DFT results

| Formula | Space group | Functional | Energy of mixing from BiIn3S6 and SbIn3S6 in the P21/m structure [meV/atom] |
|---|---|---|---|
| BiSbIn6S12 | Pm | GGA-PBEsol | -0.299 |